DFT results

crystal; space group; system; method; remark; result
bare CoSi2(111), ending in a Si-Co-Si trilayer; -; "surface Co atom (bonded to 7 Si, and to N of the adsorbate; 1.3 Å below the adsorbate-free surface's top heavy atom) beside intact adsorbed NO, coverage 0.91 per nm²"; r²SCAN ΔSCF on r²SCAN+rVV10 geometries; its lab check passed, but had no case like this; "E_B(Co 2p3/2) − E_B(substrate Co 2p3/2) 0.06 eV; initial-state term of ΔE_B(Co 2p3/2) relative to the substrate line 0.20 eV; Co 2p3/2 XPS shift due to final-state effects, measured from the substrate's own peak -0.14 eV"
α-quartz SiO2(0001) surface with 9.7 geminal OH groups per nm²; -; "etch step (*O)SiF3 + HCl(g) + H2O(g) → *OH + H2O(g) + SiClF3(g) (HCl breaking the last Si-O back bond, with H2O as the proton's relay; once the site has reacted with 1 HF), A_cell = 1.44 nm²"; HSE06-D3(BJ)//r²SCAN+rVV10; "r2SCAN+rVV10 missed its lab check on barriers; a proton is already shared or passed in the adsorbed state"; activation barrier relative to the adsorbed reactants 1.38 eV
amorphous phase of In2O3; -; reaction In-O + H2O → In-OH + H-O of one molecule with one In-O bond, one bond selected for low TS and product energies, r = 2.07 Å, CN(attacked In) = 5 O, CN(leaving O) = 3 In, angles to the bond at the leaving atom 90° and 143°; PBE0-D3(BJ) on r²SCAN+rVV10 geometries; "barely checked against measurements; a learned potential made the glass; other bonds change too; probably about 0.2 eV too low, to judge by coupled cluster on molecules; the search is unsure in glasses with a metal; the attacked bond doesn't fully break; a higher saddle may lie on the way"; energy of the activated complex relative to the free gas and the bare glass 0.27 eV
4H-SiC; P63mc; La on Si's site, 4H polytype, quasi-cubic (k) Si site, charge -1, no free-carrier scattering, 1e20 defects/cm³; PBEsol (partly with r²SCAN force constants) + T-matrix and Boltzmann transport; "the same calculation in r2SCAN missed its lab check on dopants that give free carriers; the defect's scattering is probably a little low; from a small supercell, whose images affect the defect strongly"; "κ_L (⊥ c, 300 K) 125 W/m·K; κ_ph(300 K) along c 112 W/m·K"
amorphous oxide with a metal composition of In:Ga:Zn = 10:1:1; -; "O atom (bonded to 3 In and 1 Ga; 3.21 Å from the defect) at interstitial H (charge -1; as H on metal; nearest metals In at 1.8 Å, In at 1.9 Å, Ga at 3.1 Å, Ga at 3.3 Å and In at 3.3 Å)"; LAK on r²SCAN geometries; "such values missed their lab check; a learned potential made the glass; usually not the lowest form at this charge; includes a lasting rearrangement of the glass; the sign means little, as η is near 1"; ¹⁷O quadrupole coupling constant (C_Q) 2.31 MHz
an extra Ru atom in amorphous Zn2SiO4; -; charge +2, mean over cells' lowest sites; r²SCAN; a learned potential made the glass; "Ru Bader charge 1.19 e; total spin magnetic moment 2 μ_B"
a-Al2O3 with an OH site density of 7.2 sites/nm²; -; "reaction O-[C4H12NSi]* + WF6 → O-WF5* + [C4H12NSi]F at a full inhibitor layer of bis(dimethylamino)dimethylsilane (bound by SiMe2(NMe2)2 + H* → SiC4H12N* + C2H7N; 1.8 per nm²), 1.11 nm² supercell, gas pressure 10 Pa"; transition-state theory on r²SCAN+rVV10; "not checked against measurements; an unconfirmed saddle; one patch of a glass that a learned potential made; the slab has a lower form; with estimated vibrations"; "base-10 logarithm of the per-site net rate in s⁻¹ at 250 °C, assuming no competing reactions -9.1; base-10 logarithm of the per-site net rate in s⁻¹ at 400 °C, assuming no competing reactions -7.1; base-10 logarithm of the per-site net rate in s⁻¹ at 550 °C, assuming no competing reactions -5.7"
thermal IrSi ALD on IrSi(011) (Si termination, b < a < c) with Ir(acac)3 precursor followed by SiH4 co-reactant; -; doses: 10 Pa for 2 s then 100 Pa for 10 s, with 5 s purges, acac: acetylacetonate; a mean-field microkinetic model on r²SCAN+rVV10//rev-vdW-DF2 (worse than guessing on published processes); "this model missed its lab check; growth from the precursor alone may be false; the model has no sink for the precursor's carbon, so any that stays limits growth; unlimited, CVD-like growth from an endless supply of gas, off the film's composition, with solid C favoured"; "net Ir GPC at 400 °C 4.5 atoms/nm²; net Si GPC at 400 °C 7.6 atoms/nm²"
hydroxylated m-HfO2(-111) with terminal and bridging OH coverages of 2.3 and 2.3 nm⁻²; -; "C atom (in C10H24MoN3; bonded to 3 H and N; one of 2 alike) of the adsorbed product of the step O-H* + Mo(NtBu)2(NMe2)2 → O-Mo(NtBu)2(NMe2)* + HNMe2, coverage 0.76 × 10¹⁴ cm⁻²"; PBEsol ΔSCF on r²SCAN+rVV10 geometries; "not checked against measurements; the product may have lower forms"; core-level C 1s binding-energy shift (relative to C bonded to 3 H and N in gaseous Mo(NtBu)2(NMe2)2) -0.81 eV
low-density amorphous InGaZnO4 (5.53 g/cm³); -; O atom (bonded to 2 Ga and 1 Zn at 1.86 to 1.96 Å), pristine structure from quench run 6; LAK on r²SCAN geometries; "such values missed their lab check; a learned potential made the glass"; ¹⁷O quadrupole coupling constant (C_Q) 5.71 MHz
monoclinic (P21/c) HfO2 with La on 3.12% of the cation sites, Gd on 3.12% of the cation sites and compensating vacancies on 1.56% of the O sites; -; stress-free, one quasi-random Hf30LaGdO63 cell; r²SCAN; not checked against measurements; ε_∞ (mean) 4.52
amorphous oxide with a metal composition of In:Ga:Zn = 1:3:2; -; "Zn atom (bonded to 4 O; 3.21 Å from the defect) at an O vacancy (charge +2; the missing O was bonded to 2 In and 2 Zn; nearest metals In at 2.0 Å, In at 2.2 Å, Zn at 2.7 Å, Zn at 3.2 Å and Zn at 3.7 Å)"; r²SCAN; "such values missed their lab check; a learned potential made the glass"; "⁶⁷Zn quadrupolar coupling constant C_Q 30.6 MHz; quadrupole asymmetry parameter η 0.70"